DFT results

amorphous HfO2 slab terminated by 6.7 F per nm², reaction Ru(tmm)(CO)3 → Ru(tmm)(CO)2* + CO (Ru(tmm)(CO)3 = tricarbonyl(trimethylenemethane)ruthenium) at a full inhibitor layer of aniline (bound by aniline → aniline*; 3.3 per nm²), simulation cell cross-section 1.19 nm² by rev-vdW-DF2//r²SCAN+rVV10 (remark: not checked against measurements; one patch of a glass that a learned potential made; the slab has a lower form) -> reaction energy before product desorption, relative to the separated reactants 1.56 eV, reaction energy to the fully separated products, referenced to the separated reactants 1.69 eV